first intermediate in the aqueous cleavage of the Si-C bond of Si(OH)3-CH3 (a cluster model of a low-k organosilicate) by acid hydrolysis with H3O⁺, 2 further explicit waters, etchant at 1 mol/L, dissociative path; at this point: with the bond broken and nothing in its place
functional: ωB97M-V/SMD//B3LYP-D4
Wiberg bond order (WBO) of the silicon–carbon bond to the leaving group: 0.04
IAO partial charge of the central Si: 1.99 e
IAO partial charge of the leaving carbon atom: -0.66 e

the gas-phase protolysis ReF6 + (CH3)2NNH2 → Re(CH3N(CH3)NH)F5 + HF
functional: r2SCAN-D4//ωB97X-D3(BJ)
remark: the same calculation in ωB97M-V missed its lab check on activation energies; strong spin-orbit coupling is left out
enthalpy barrier at 298 K with respect to the free reactants on the doublet potential energy surface: -29.3 kJ/mol